Calculated properties

## Fe₂Rh₅AuAl₄ in I4/mmm
DFT (PBEsol) results
formation energy: -0.59 eV/atom

## CuO in P4₂/mmc
DFT (LDA) results
DOS within ~0.4 eV of E_F: 0.559 states/eV per atom

## HfRu₃C in Pm-3m, hafnium-site tantalum, 1 in every 8 substituted
optB88-vdW results
remark: doubtful: it includes the strain energy of another functional's geometry
energy of substitution: 1.12 eV

## BaPbTi₂O₆ in Pmm2
r2SCAN+rVV10 results
cell volume per atom: 12.6 Å³/atom

## ScCoP in Pnma
PBEsol+DMFT results
maximum long-time d-shell magnetic moment in the paramagnetic phase: 0.215 Bohr magnetons
maximum instantaneous local moment of a d shell: 1.397 Bohr magnetons

## Bi₂O₃(010) surface in Pbcn, 10.4 Å slab
HISS results
ionization potential (IP): 5.88 eV

## Si₄CGe₃ in Pmm2, carbon-site boron, 1 in every 4 substituted
hybrid DFT (HSE06) results
computed occupied-unoccupied gap: 0.000 eV

## InAl₂PSb₂ in P3m1
r2SCAN+SOC results
remark: doubtful: it includes the strain energy of another functional's geometry
formation energy: -0.26 eV/atom

## AgRh₃Ni₅ in Fmm2
PET-OMat-S (machine-learned potential) results
cell volume per atom: 12.8 Å³/atom

## La₅LuO₉ in P3m1, neutral oxygen vacancy (site 8 of 9), 45-atom simulation cell
r2SCAN0 results
computed widest gap in the density of states around E_F: 4.335 eV
computed occupied-unoccupied gap: 1.366 eV

## PdAuAgIn(100) surface in I-4m2, 4.2 Å slab
SevenNet-l3i5 (machine-learned potential) results
E_surf: 0.86 J m-2

## Pb₂Bi₂S₃Po₂ in P-3m1, polonium-site antimony, 1 in every 8 substituted
hybrid DFT (HSE06) results
computed widest gap in the density of states around E_F: 0.528 eV
computed occupied-unoccupied gap: 0.000 eV